Simulation summary

According to r2SCAN meta-GGA, ordered Ga0.5Al1.5BN3 (#156) (under 10 GPa pressure) has a lattice parameter a of 2.916 Å, a length of lattice vector c of 14.29 Å, a D_calc of 4.045 g/cm^3 and a mean nearest-neighbour (NN) spacing of 1.705 Å.
According to r²SCAN+rVV10, ordered Sb0.5P0.5As2Al2 (#44) (under 2 GPa pressure) has a calculated band-gap energy of 0.00 eV.
According to DFT (PBEsol), Cd2CuGaS4 (#121) (-1% [001] uniaxial strain) has an orientationally averaged effective hole mass (harmonic average) of 0.392 mₑ, an E(ε) − E(0) of 0.310 meV/atom and a uniaxial normal stress (compression negative) of -0.427 GPa.
According to DFT (PBEsol), alpha-cristobalite germanium(IV) oxide has a stiffness matrix element C33 of 40.66 GPa, a stiffness matrix element C44 of 43.16 GPa, a longitudinal sound velocity vl (polycrystalline) of 3.567 km s⁻¹, an aggregate shear-wave velocity VS of 2.454 km s⁻¹ and a Debye temperature from elastic wave velocities of 323.4 K. In the lab, GeO2 (amorphous) shows a Debye temperature of 307 K (from elastic constants, sound velocities). In the lab, GeO2 (rutile, P42/mnm) shows a longitudinal speed of sound of 8.56 km/s (298 K) and a transverse speed of sound of 4.85 km/s (polycrystal).
According to HISS, HgCr2O4 (mercury chromite) (#141) (-1% equibiaxial strain in (100)) has a net magnetic moment μ of 0.00 μ_B/atom.
At the DFT (PBEsol) level, Co2AlGa2 (P-3m1) (on the lattice of Co2AlSi2) shows a B0 of 232 GPa.
According to vdW-DF, V2Se3 (P-31c) (on the lattice of Cr2Se3) has a density of states within about 0.4 eV of the Fermi energy of 0.796 states/eV per atom, a DOS spin polarization near EF of 94.33 % and a highest spin magnetic moment among all atomic sites of 2.069 μ_B.
According to MACE-MPA-0 (machine-learned potential), Cl6Cs2CuIr (#225) has a cell volume per atom of 25.8 A^3/atom.
According to MACE-MPA-0 (machine-learned potential), GaTi5 (#65) has a G_Hill of 31.84 GPa, a Hill Young's modulus EH of 87.32 GPa, a Poisson's ratio νH in the Hill approximation of 0.371, a longitudinal sound velocity vl (polycrystalline) of 5.508 km s⁻¹, an aggregate shear-wave velocity VS of 2.493 km s⁻¹ and a Debye temperature from elastic wave velocities of 327.4 K.
According to DFT (PBEsol), AlBN2 (#156) (+1.5% equibiaxial strain in (0001)) has a calculated band-gap energy of 4.25 eV.
At the MACE-MPA-0 (machine-learned potential) level, PuIr3B2 (P6/mmm) (+0.8% biaxial strain in the (0001) plane) (remark: without LO-TO splitting) shows a maximum zone-center phonon frequency (no LO-TO splitting) of 642 cm^-1.
According to r²SCAN+rVV10, Se3Y8 (#166) has a density of states within about 0.4 eV of the Fermi energy of 1.010 states/eV per atom.
At the HSEsol level, Pb2ScTaO6 (lead scandium tantalum oxide) (#25) (lattice parameters set to Pb2FeTaO6 values) shows a calculated band-gap energy of 3.46 eV.
At the HSE06 hybrid DFT level, ordered In0.8Al0.2P0.2Sb0.8 (#160) shows a formation energy per atom of -0.20 eV/atom.
According to DFT-LDA, Sr3Zn (#123) has a cell volume per atom of 34.6 A^3/atom.
At the DFT (PBEsol) level, AgTe2Y (#164) shows a cell volume per atom of 27.2 A^3/atom.
At the HISS level, AmBr2 (P21/c) shows a highest spin magnetic moment among all atomic sites of 6.646 μ_B.
According to HSE06 hybrid DFT, ordered Nb3In0.5Ga0.5 (#200) (+2.4% [111] uniaxial strain) (remark: doubtful: the cells may differ in a second way, such as a distortion that only some of them made, so their differences needn't come from the stated change) has a density of states within about 0.2 eV of the Fermi energy of 0.849 states/eV per atom.
At the HSE06 hybrid DFT level, Zn2Si2PSb2As (C2) shows a shortest Si–neighbor distance in the first coordination shell of 2.291 Å and a longest Si bond length in the first coordination shell of 2.551 Å.
At the GW (G₀W₀@HSE06) level, Ca5Bi2O2 (P4/mmm) (+1.2% biaxial strain in the (001) plane) shows a calculated direct gap Eg,dir of 2.119 eV and a median photon energy of the optical transitions of 5.189 eV.
According to optB86b-vdW, Ir3P2 (#115) has a calculated band-gap energy of 0.00 eV.
According to BLYP, Ca2Ga3Hg4Mg (#115) (remark: doubtful: it includes the strain energy of another functional's geometry) has a formation energy per atom of -0.12 eV/atom.
At the HSE06 hybrid DFT level, ordered Ga0.2Al0.8P0.4Sb0.5As0.1 (#5) shows a shortest Ga–neighbor distance in the first coordination shell of 2.440 Å and a longest Ga bond length in the first coordination shell of 2.612 Å.
According to HSE06 hybrid DFT, AlCsTe2 (#71) (under 2 GPa pressure) has a calculated band-gap energy of 2.11 eV.
According to r2SCAN meta-GGA, Mo5Ta3 (#44) has a lattice parameter a of 3.204 Å, a lattice constant b of 4.522 Å, a length of lattice vector c of 18.16 Å, a D_calc of 12.91 g/cm^3 and a mean nearest-neighbour (NN) spacing of 2.738 Å.
At the SevenNet-l3i5 (machine-learned potential) level, NPuTe (#129) shows a cell volume per atom of 18.8 A^3/atom.
According to HSE06 hybrid DFT, Al4CdSb4Se (#160) (-2.4% [11-20] uniaxial strain) has a calculated band-gap energy of 1.43 eV.
At the PET-OMat-S (machine-learned potential) level, Ni4RhAl5 (P4/mmm) shows a G_Hill of 77.51 GPa, a Hill Young's modulus EH of 200.8 GPa, a stiffness matrix element C11 of 224.9 GPa, a stiffness matrix element C12 of 128.8 GPa, a stiffness matrix element C13 of 138.0 GPa and a stiffness matrix element C33 of 213.1 GPa.
At the MACE-MPA-0 (machine-learned potential) level, O6Ta2Ti (#12) (C2/m-ordered, unlike-pair fraction 33%) shows a total energy with respect to the C2/m configuration with 67% unlike-atom pairs of 1.488 meV/atom.
At the DFT (PBEsol) level, GeHfO8Si2 (#143) (+1.6% equibiaxial strain in (0001)) shows an E(ε) − E(0) of 0.698 meV/atom and a mean in-plane normal stress in the tension-positive convention of 0.617 GPa.
At the sX-LDA level, NiO3Pt (#148) shows a net magnetic moment μ of 0.00 μ_B/atom.
At the PET-OMat-S+D3(BJ) (machine-learned potential) level, La2In2SeS5 (Cm) shows a B0 of 42 GPa.